Task: estimate the r2SCAN+rVV10 result for AlHMe2 adsorbed on hydroxylated monoclinic HfO2(-111), with 2.3 terminal OH and 2.3 bridging OH per nm² (molecularly adsorbed at 0.76 per nm²) (remark: a bond of the surface opens).
Answer: deformation energy of the surface 1.44 eV, deformation energy of the adsorbate 1.95 eV, interaction energy of the deformed adsorbate and surface -6.13 eV and nonlocal dispersion term of the adsorption energy -0.37 eV

Q: What does PBEsol + dilute-defect thermodynamics give for Al vacancy in Al3Zr (space group I4/mmm) (site of multiplicity 4 and symmetry 4mm, D023 structure) (remark: the same calculation in r2SCAN missed its lab check on diffusion in compounds)?
A: The effective (Arrhenius) formation energy at 300 °C (stoichiometric crystal) is 1.62 eV, the effective (Arrhenius) formation energy at 300 °C (0.2 at.% excess Al) is 2.09 eV and the effective (Arrhenius) formation energy at 300 °C (0.2 at.% excess Zr) is 1.23 eV.

Q: What does r2SCAN+rVV10 give for Ga(tBu)3 adsorbed on bare Cu(111) (molecularly adsorbed at 0.67 per nm²)?
A: The net Bader charge on the adsorbate is -0.08 e and the work function change on adsorption is -0.46 eV.

Task: estimate the ωB97M-V//ωB97X-D3(BJ) result for gaseous MoCl2(NMe2) (name: dichloro(dimethylamido)molybdenum).
Answer: Mo 4d share of the orbital emptied by vertical ionization 71 %, Cl 3p share of the orbital emptied by vertical ionization 27 % and root-mean-square radius of the orbital emptied by vertical ionization 1.6 Å

Task: estimate the r2SCAN-D4//PBE0-D3(BJ) result for the gas-phase reaction Ta(tBu)Cl4 → TaHCl4 + Me2C=CH2 (remark: not checked against measurements; the saddle lies below the separated products).
Answer: activation enthalpy at 298 K (one step) 85.7 kJ/mol

Task: estimate the LAK on r2SCAN geometries result for a Zn atom (neighbours O at 1.83, 1.85 and 1.91 Å; nearest metal Zn at 3.07 Å; 2.56 Å from the defect) at an O vacancy (charge +2; the missing O was bonded to 1 Ga and 3 Zn; nearest metals Zn at 2.2 Å, Ga at 2.5 Å, Zn at 2.6 Å, Zn at 2.7 Å and Zn at 3.4 Å) in amorphous oxide with a metal composition of In:Ga:Zn = 1:3:6 (remark: such values missed their lab check; a learned potential made the glass).
Answer: quadrupole coupling C_Q of ⁶⁷Zn 58.3 MHz and field-gradient asymmetry η 0.35

Task: estimate the PBEsol ΔSCF on r2SCAN+rVV10 geometries result for an N atom (in C4H12NSi; bonded to 2 C and Si; accepting an H bond from O) of the adsorbed product of the step O-H* + SiMe2(NMe2)2 → O-SiMe2(NMe2)* + HNMe2 on OH-terminated α-cristobalite SiO₂(101) bearing 4.9 single Si–OH groups per square nanometer (θ = 0.61 nm⁻²) (remark: its lab check passed, but had no case like this; the product may have lower forms).
Answer: core-level N 1s binding energy (from the vacuum level of the adsorbate-free surface, calibrated to one measured line) 404.71 eV

Q: What does HSE06 ΔSCF on r2SCAN+rVV10 geometries give for a surface Zn atom (bonded to 4 O, and to Cl of the adsorbate; 1.2 Å below the adsorbate-free surface's top heavy atom) beside reacted BCl3 (split into BCl (on O) and 2 × Cl (on Zn)) on hydroxylated wurtzite ZnO(0001) (5.6 bridging OH/nm²) (θ = 0.92 nm⁻²) (remark: its lab check passed, but had no case like this; the slab has an unscreened polarization field; the slab's own field lowers the top's lines by roughly 0.2 eV against the substrate's; other products may be lower)?
A: The core-level Zn 2p3/2 binding-energy shift (relative to the substrate's own line) is 0.23 eV.